DFT results

the reaction CH2CHC* → CHCHC* + H* on Sc/Si-terminated ScSi(010) (axes c < a < b) / RPBE//rev-vdW-DF2 (remark: not checked against measurements) / surface reaction energy ΔE, each adsorbate in its own cell: -0.17 eV
reaction Ir(C2H4)2(acac)* → Ir(CH3C(O)CC(CH3)O)(C2H4)2* + H* on Ir(211), acac: acetylacetonate / rev-vdW-DF2 (remark: this method puts whole depositions too far uphill) / surface reaction energy ΔE, each adsorbate in its own cell: -1.66 eV
HfAl2O5 (amorphous), reaction Hf-O + HF → Hf-F + H-O of one molecule with one Hf-O bond, at one 2.07 Å bond picked for a low product, with the attacked Hf bonded to 7 O, and the leaving O to 2 Al and 1 Hf at angles of 103° and 104° to the bond / r2SCAN on r2SCAN+rVV10 geometries (remark: the same calculation in r2SCAN+rVV10 missed its lab check on reaction energies; a learned potential made the glass; other bonds change too; the search is unsure in glasses with a metal; the molecule splits at another bond first; the attacked bond doesn't fully break) / ΔEr with respect to the isolated gas molecule and the empty glass host (exothermic if < 0): -1.25 eV
the reaction CH3C(CH)NH2* → CH3C(C)NH2* + H* on Rh(111) / r2SCAN+rVV10//rev-vdW-DF2 (remark: not checked against measurements; the slab's lower magnetic state isn't used) / surface reaction energy ΔE, each adsorbate in its own cell: -0.23 eV
amorphous SiO2 film surface with an areal OH density of 4.1/nm², reaction [C2H3O2]* + Ru(dmpd)2 → dmpd* + [C2H3O2]Ru(dmpd) (Ru(dmpd)2 = bis(2,4-dimethylpentadienyl)ruthenium) at a full inhibitor layer of acetic acid (bound by AcOH + OH* → C2H3O2* + H2O; 3.4 per nm²), A = 1.45 nm² per cell / optB88-vdW//r2SCAN+rVV10 (remark: not checked against measurements; one patch of a glass that a learned potential made; the slab has a lower form) / reaction energy from the separated reactants to the separated products: 1.54 eV
the reaction Ti(N(CH3)2)2(NH2)* → Ti(N(CH3)2)(NH2)* + N(CH3)2* on N/Ti-terminated TiN(100) / rev-vdW-DF2 (remark: this method puts whole depositions too far uphill) / surface reaction energy ΔE, each adsorbate in its own cell: 0.84 eV
conversion of adsorbed CHCHCHCH(C)O and adsorbed oxygen into adsorbed CHCCHCH(C)O and adsorbed OH on Mo(111) / rev-vdW-DF2 (remark: not checked against measurements) / surface reaction energy ΔE, each adsorbate in its own cell: 0.65 eV
step Cu(CH3CH(CH2)NC(CH3)NCH(CH3)CH3)* → Cu* + CH3CH(CH2)NC(CH3)NCH(CH3)CH3* on the Al-terminated θ-CuAl2(001) surface / RPBE//rev-vdW-DF2 (remark: this method puts whole depositions too far uphill; the surface itself rearranges) / surface reaction energy ΔE, each adsorbate in its own cell: 0.01 eV
*BH2 → *BH + *H over Ru(10-11) / optB88-vdW//rev-vdW-DF2 (remark: not checked against measurements) / surface reaction energy ΔE, each adsorbate in its own cell: -0.41 eV
loss of one O atom from adsorbed WOI4 to the surface, forming WI4* and O*, on Si-terminated WSi2(112) in the tetragonal phase / rev-vdW-DF2 (remark: this method puts whole depositions too far uphill; the surface itself rearranges) / surface reaction energy ΔE, each adsorbate in its own cell: -0.15 eV
reaction Ti(cyclo[CCHCHCHCH])* → Ti* + cyclo[CCHCHCHCH]* on Si-terminated C54-TiSi2(111) precovered with 2.2 Ti(Cp) per nm², in-plane cell area 1.82 nm² / RPBE//rev-vdW-DF2 (remark: this method puts whole depositions too far uphill; the program warned about an electronic state) / surface reaction energy ΔE, each adsorbate in its own cell: 1.60 eV
reaction TaCp(CO)3* → TaCp(CO)2* + CO* on Si-terminated TaSi2(10-12) / rev-vdW-DF2 (remark: this method puts whole depositions too far uphill; the surface itself rearranges) / surface reaction energy ΔE, each adsorbate in its own cell: -0.57 eV